DFT results

| crystal | case | method | remark | ¹⁷O quadrupole coupling constant (C_Q) [MHz] | η (EFG) |
|---|---|---|---|---|---|
| amorphous InGaZnO4 quenched at 270 K/ps | O atom (bonded to 2 In and 2 Ga; 3.33 Å from the defect) at an O vacancy holding one H (charge +1; as H on metal; the missing O was bonded to 2 In and 1 Zn; nearest metals Zn at 1.9 Å, In at 2.1 Å, In at 2.3 Å, Ga at 3.2 Å and Ga at 3.3 Å) | r2SCAN meta-GGA | such values missed their lab check; a learned potential made the glass | 3.36 | 0.52 |